First-principles data

| formula | system | method | remark | result |
|---|---|---|---|---|
| interstitial oxygen near the interface between amorphous Al₂O₃ and the underlying amorphous InGaZnO₄ | a-InGaZnO₄, 1.5 Å from interface 2, neighbours 1 Al + 1 O at q = 0, 1 Al + 2 In at q = -2 | HSE06 | one site in one model; a metastable level; the glass itself may hold the carrier; not converged with the cell's size; this method missed its lab check | defect level (0/-1) above E_V of a-InGaZnO₄ 1.67 eV; conduction band minimum of amorphous InGaZnO₄ minus the (0/-1) charge transition level 0.95 eV; defect level (0/-1) above E_V of a-Al₂O₃ 1.55 eV; conduction band minimum of amorphous Al₂O₃ minus the (0/-1) charge transition level 3.88 eV |
| Si-site Ga near the a-SiO₂/a-InGaZnO₄ interface | at a depth of 5.7 Å in amorphous SiO₂ from interface 1, 4-fold coordinated by O | HSE06 | one site in one model; this method missed its lab check | defect level (0/-1) above E_V of a-InGaZnO₄ 0.71 eV; conduction band minimum of amorphous InGaZnO₄ minus the (0/-1) charge transition level 1.91 eV; defect level (0/-1) above E_V of a-SiO₂ 1.47 eV; conduction band minimum of amorphous SiO₂ minus the (0/-1) charge transition level 6.01 eV |
| W_Ga with added H near the a-HfO₂/a-InGaZnO₄ interface | 1.4 Å deep in a-InGaZnO₄, measured from interface 1 | HISS | one site in one model; a metastable level in HSE06; the glass itself may hold the carrier; includes a wider rearrangement of the stack; not checked against measurements | defect level (+3/+2) above E_V of a-InGaZnO₄ 3.14 eV |